Crystal	Symmetry	System	Functional	Remark	Result
monoclinic HfO$_{2}$	-	nearest-neighbor Ta$_{Hf}$–C$_{O}$ pair	HSE06	C_O–Ta_Hf(+7) may not be converged	metastable E(+7/+6) - E$_{VBM}$ 1.95 eV; metastable E$_{CBM}$ - E(+7/+6) 3.73 eV
Cr$_{3}$C$_{2}$ (100) surface	Pnma	outermost layer Cr, subsurface C	r²SCAN	-	vacuum work function 3.83 eV
Nb2O2(SO4)3	Pna21	N on O's site, site 4a at 0.21 0.47 0.04, in the growth that favours it most	r2SCAN with HSE06 band edges	further charges may be stable	E$_{form}$ at the VBM (q = +3) -0.08 eV; E$_{form}$ at the VBM (q = +2) 0.17 eV; E$_{form}$ at the VBM (q = +1) 2.02 eV; E$_{form}$ at the VBM (q = 0) 3.80 eV; E$_{form}$ at the VBM (q = -1) 6.13 eV
CuMg2GaSe4	I-42m	F on Se's site, in the growth that favours it most	r2SCAN with HSE06 band edges	-	E$_{form}$ at the VBM (q = +1) 0.46 eV; E$_{form}$ at the VBM (q = -1) 3.55 eV; E$_{form}$ at the VBM (q = -2) 6.74 eV
beta-Ga$_{2}$O$_{3}$	C2/m	nearest-neighbor Li$_{Ga}$–C$_{O}$ pair	HSE06	C_O–Li_Ga(+4) has rearranged away from the named sites	E$_{bind}$ for E$_{F}$ at midgap (energy cost of separating the pair) 5.87 eV
C$_{22}$H$_{34}$Co$_{2}$N$_{2}$O$_{20}$ (100) surface	P-1	outermost layer O (out of CO), subsurface a half layer of H, CO, O, a half layer of H, H, C (out of CO) and C	r2SCAN+rVV10	-	outward relaxation of surface O atoms relative to the slab center -0.79 Å
α-GaN	-	nearest-neighbor N$_{i}$–As$_{N}$ pair	r²SCAN	As_N–N_i(+3) has rearranged away from the named sites	metastable E(+3/+2) - E$_{VBM}$ 0.83 eV
CuCrZrS$_{4}$ (110) surface	Imma	outermost layer a half layer of Cu, subsurface S	r²SCAN	-	mean of the two principal surface stresses (tension positive) 0.3 N/m
Ag$_{2}$SnTe$_{2}$Se (100) surface	Cmc2$_{1}$	outermost layer Te, subsurface Ag	r2SCAN+rVV10	-	outward relaxation of surface Te atoms relative to the slab center 0.07 Å
FrSc(SeO$_{4}$)$_{2}$	P-3	O$_{i}$ center, assuming phase equilibrium with the bulk decomposition products	r2SCAN with HSE06 band edges	-	formation energy with the Fermi level at midgap 1.70 eV
Cs2Ge2Se5	C2/c	(110) surface, ending in Cs over Se and 2 Se	r2SCAN+rVV10	-	mean of the two principal surface stresses (tension positive) 0.1 N/m
PbZrO$_{3}$ (010) surface	Amm2	outermost layer O, subsurface PbZrO	r²SCAN	-	surface energy γ 1.08 J m-2